Computed values

C₁₁H₁₆O₂S₅ in P2₁, #4 by r2SCAN+rVV10 -> electron mass (along b) 8.8 m_e, electron mass (along a) 40 m_e
K₂NaMgBr₅ in Cmc2₁, #36 by r2SCAN+rVV10 shifted to the HSE06 gap -> onset of direct absorption at 1 per μm 5.16 eV, calculated onset above band gap 0.06 eV, onset of direct absorption at 10 per μm 6.31 eV, direct absorption at 589 nm 0.00 per μm, efficiency of an ideal solar cell 0.5 μm thick by direct absorption 0.0 %
La₃Y₃Al₂₂ in Cm, #8 by r2SCAN -> states at the Fermi level 0.30 per eV per atom
Sn₂SCl₂ in P2₁/m, #11 by r2SCAN+rVV10 -> volume 28 Å³ per atom
C₁₃H₁₀N₄O₄ in P1̄, #2 by r2SCAN+rVV10 shifted to the HSE06 gap -> refractive index at long wavelengths 2.00, electronic permittivity 4.01, refractive index at 589 nm 2.25, birefringence at long wavelengths 0.814, birefringence at 589 nm 1.273, onset of direct absorption at 1 per μm 2.75 eV
CdZnTe2 in Cm by r2SCAN+rVV10 -> mean Bader charge (Cd) 0.59 e, mean Bader charge (Zn) 0.61 e, mean Bader charge (Te) -0.60 e
C₇H₁₃N₃O₃ in P2₁, #4 by r2SCAN+rVV10 shifted to the HSE06 gap -> refractive index at 589 nm (at 18° from c) 1.57, refractive index at 589 nm (at 12° from a) 1.63, refractive index at 589 nm (along b) 1.65
chromium(II) oxide in Cccm, #66 by r2SCAN+U -> field gradient Vzz (Cr) 7.96 ×10²¹ V/m², field gradient's asymmetry (Cr) 0.24, quadrupole coupling size (Cr) 28.9 MHz, highest NQR line (Cr) 14.6 MHz, field gradient Vzz (O) -0.25 ×10²¹ V/m², field gradient's asymmetry (O) 0.54
BaPdAuGa₂ in P4/nmm, #129 by r2SCAN -> width of hyperbolic range 0.00 eV, mean interband ε2 from 800 to 2500 nm 42
BaPdAuAl₂ in P4/nmm, #129 by r2SCAN -> mean Bader basin volume (Ba) 25.1 Å³, mean Bader basin volume (Pd) 26.9 Å³, mean Bader basin volume (Au) 35.8 Å³, mean Bader basin volume (Al) 11.3 Å³
V3PdN in Pm-3m by r2SCAN -> net moment 0.0 μB per atom
MnFe₁₄Si in Cmmm, #65 by r2SCAN -> nearest neighbours (Fe–Fe) 2.45 Å, nearest neighbours (Fe–Si) 2.48 Å, nearest neighbours (Mn–Fe) 2.48 Å